Relaxed structures from a DFT study of the aqueous oxidation of the Ge-Se bond of GeH2(OH)-SeGeH3 (a cluster model of GeSe) by Br2; 3 further explicit waters, multistep oxidation

They can include metastable forms and fragments. Learned potentials proposed many of the starting structures.

The reactants' complex (2 Br, 2 Ge, 12 H, 4 O and 1 Se atoms, singlet), relaxed in B3LYP-D4 in a continuum of water:
21
pbc="F F F"
O -1.445 0.03 -0.21
Ge -0.743 -1.281 -1.313
Se 1.3 -0.517 -2.216
Ge 0.457 1.448 -3.324
Br -0.049 2.006 0.613
Br 1.222 3.863 1.394
O 2.688 -0.687 1.064
O -1.791 -0.809 2.39
O 0.845 -1.098 3.108
H -2.201 0.475 -0.63
H -0.436 -2.448 -0.372
H -1.819 -1.51 -2.38
H 1.217 2.649 -2.742
H 0.741 1.282 -4.825
H -1.048 1.537 -3.038
H 1.988 -0.816 1.746
H 2.208 -0.5 0.239
H -1.762 -0.533 1.444
H -2.258 -1.658 2.39
H -0.108 -0.996 2.864
H 0.996 -0.435 3.799

The products' complex (2 Br, 2 Ge, 12 H, 4 O and 1 Se atoms, singlet), relaxed in B3LYP-D4 in a continuum of water:
21
pbc="F F F"
O -1.607 -0.905 1.138
Ge -0.712 0.217 2.266
Se -0.519 0.301 -2.271
Ge 0.106 2.561 -1.717
Br -3.043 0.604 -1.465
Br 2.028 -0.091 -2.999
O 1.924 -1.516 0.057
O 0.936 0.497 1.557
O -0.218 -2.733 0.056
H -0.836 -2.035 0.51
H -0.472 -0.612 3.52
H -1.472 1.539 2.325
H 1.206 2.489 -0.642
H -1.149 3.266 -1.188
H 0.65 3.229 -2.99
H 1.647 -0.747 0.626
H 2.062 -1.136 -0.837
H -2.078 -0.43 0.416
H 0.959 1.276 0.975
H 0.76 -2.26 0.026
H -0.171 -3.514 0.636

An intermediate (2 Br, 2 Ge, 12 H, 4 O and 1 Se atoms, singlet), relaxed in B3LYP-D4 in a continuum of water:
21
pbc="F F F"
O 1.508 0.415 -0.586
Ge 2.092 0.926 1.023
Se 0.232 0.742 2.632
Ge -1.175 2.563 1.787
Br -1.057 -1.166 1.592
Br -2.529 -3.248 0.492
O 1.596 -2.203 -1.158
O -0.869 0.659 -1.943
O -0.91 -2.097 -2.25
H 1.589 -0.571 -0.735
H 3.143 -0.046 1.559
H 2.403 2.419 0.958
H -1.027 2.544 0.266
H -0.59 3.811 2.454
H -2.566 2.174 2.289
H 0.693 -2.26 -1.566
H 1.55 -2.761 -0.367
H -0.05 0.687 -1.393
H -1.57 0.985 -1.359
H -1.468 -2.456 -1.532
H -0.994 -1.115 -2.166

The products' complex (2 Br, 2 Ge, 12 H, 4 O and 1 Se atoms, singlet), relaxed in B3LYP-D4 in a continuum of water:
21
pbc="F F F"
O 2.18 0.387 0.223
Ge 1.513 1.92 0.846
Se -0.835 -2.107 -0.164
Ge 0.839 -2.161 -1.903
Br 0.972 -2.36 1.857
Br -2.635 -1.715 -2.037
O -1.172 0.188 2.646
O -0.359 1.729 0.775
O -1.385 1.411 -1.535
H 1.97 -0.382 0.792
H 1.823 2.998 -0.178
H 1.75 2.116 2.338
H 0.438 -3.277 -2.881
H 2.183 -2.457 -1.227
H 0.828 -0.792 -2.598
H -2.075 -0.145 2.517
H -0.599 -0.603 2.569
H -0.754 1.102 1.49
H -0.795 1.563 -0.147
H -1.789 0.533 -1.693
H -2.098 2.051 -1.691

A reactant or product on its own (1 Br, 1 Ge, 3 H and 1 Se atoms, singlet), relaxed in B3LYP-D4 in a continuum of water:
6
pbc="F F F"
Ge 0.628 -0.1 0.391
Se -1.582 0.857 0.243
Br -2.102 0.026 -1.938
H 1.104 0.358 1.776
H 0.485 -1.624 0.282
H 1.467 0.483 -0.753
